r2SCAN predicts that interstitial W in Al5W (P6322) (remark: this method missed its lab check on diffusion in compounds; its lowest form is W on Al's site plus Al interstitial; a lower path may exist; may depend on the cell's size) has an ETS for migration along [001], with the unreconstructed defect as the energy zero of 0.48 eV.